| formula | symmetry | system | functional | remark | result |
|---|---|---|---|---|---|
| NiPo | No. 194 | Au_Ni, 1 in 16 | DFT-HSE06 | - | density of states within about 0.4 eV of the Fermi energy 0.432 states/eV per atom |
| Pa3P4 | No. 220 | - | r2SCAN-L | - | density of states within about 0.4 eV of the Fermi energy 1.494 states/eV per atom |
| ZrHf2Sc3N6 | No. 12 | V_N^{×} (site 2 of 2), 36-atom cell | DFT-r2SCAN | - | density of states within about 0.4 eV of the Fermi energy 0.229 states/eV per atom |
| Ta5W3 | P4/mmm | neutral W-on-Ta antisite (site 2 of 3), 32-atom cell | DFT-r2SCAN | - | density of states within about 0.4 eV of the Fermi energy 0.839 states/eV per atom |
| MoW2Ta3 | No. 156 | vanadium incorporated on the Mo sublattice, 1 in 6 | MS-B86bl | - | density of states within about 0.4 eV of the Fermi energy 0.781 states/eV per atom |
| Hf3PdNi2Al3 | P-62m | - | DFT-r2SCAN | - | density of states within about 0.4 eV of the Fermi energy 0.408 states/eV per atom |
| Mo3TaSe6Te2 | No. 187 | - | r2SCAN+rVV10 | doubtful: the cell's symmetry or starting geometry may have kept it from a lower structure | density of states within about 0.4 eV of the Fermi energy 0.261 states/eV per atom |
| AuBa2 | No. 164 | - | rMGGAC | - | density of states within about 0.4 eV of the Fermi energy 0.899 states/eV per atom |
| Mg17Ba2 | No. 166 | - | PBEsol+D3(BJ) | - | density of states within about 0.4 eV of the Fermi energy 0.512 states/eV per atom |
| Heusler AlCo2Hf | - | Ta_Hf, 1 in 8 | DFT-PBEsol | - | density of states within about 0.4 eV of the Fermi energy 0.550 states/eV per atom; spin polarization near the Fermi level 29.91 %; total spin magnetic moment of the cell 8.735 μB; maximum local spin moment 0.625 μB |
| Ti4CoPt3Si4 | Pm | neutral Ti-on-Pt antisite (site 3 of 3), 24-atom cell | AM05 | - | density of states within about 0.4 eV of the Fermi energy 0.648 states/eV per atom |
| Sc4Te4Se | No. 12 | P_Te (5-fold site), 1 in 12 | DFT (LDA) | - | density of states within about 0.4 eV of the Fermi energy 0.449 states/eV per atom |
| ordered Hf0.5Ti0.5CuSi2 | No. 99 | - | DFT-PBEsol | - | density of states within about 0.4 eV of the Fermi energy 0.391 states/eV per atom |
| V5P3N | No. 193 | O_i^{×}, 36-atom cell | DFT-PBEsol | - | density of states within about 0.4 eV of the Fermi energy 0.806 states/eV per atom |
| IrTi2Ge2 | No. 128 | H_i^{×}, 40-atom cell | r2SCAN+SOC | - | density of states within about 0.4 eV of the Fermi energy 0.640 states/eV per atom |
| Ba2Pd4AuSb3 | P-4m2 | neutral Sb vacancy (5-fold site), 30-atom cell | vdW-DF2 | - | density of states within about 0.4 eV of the Fermi energy 0.462 states/eV per atom |
| SnGe7 | C2/m | Bi substituting for Sn, 1 in 4 | DFT-HSE06 | - | density of states within about 0.4 eV of the Fermi energy 0.139 states/eV per atom |
| D019 WCo3 | P63/mmc | Pb substituting for W, 1 in 6 | DFT-r2SCAN | - | density of states within about 0.4 eV of the Fermi energy 0.725 states/eV per atom; spin polarization near the Fermi level -23.51 %; total spin magnetic moment of the cell 9.346 μB; maximum local spin moment 0.756 μB |
| ZnCu4Sr2Si3 | No. 21 | Ge_Si (4-fold site), 1 in 9 | DFT-HSE06 | - | density of states within about 0.4 eV of the Fermi energy 0.318 states/eV per atom |
| 4H-NbSe2 | - | As_Se (site 4 of 4), 1 in 24 | r2SCAN+D3(BJ) | - | density of states within about 0.4 eV of the Fermi energy 0.727 states/eV per atom |
| Al5N4As | No. 8 | Si_Al (next to 4 N), 1 in 15 | DFT-PBEsol | - | density of states within about 0.4 eV of the Fermi energy 0.090 states/eV per atom |
| Sn2YMg | No. 123 | - | OFR2 | - | density of states within about 0.4 eV of the Fermi energy 0.491 states/eV per atom |
| Mo2Ru3Co3 | P-6m2 | Mn substituting for Mo (site 2 of 2), 1 in 6 | DFT-HSE06 | - | density of states within about 0.4 eV of the Fermi energy 0.438 states/eV per atom |
| AuPd3La2As4 | No. 115 | Au_Pd^{×} (4-fold site), 30-atom cell | DFT-PBEsol | - | density of states within about 0.4 eV of the Fermi energy 0.360 states/eV per atom |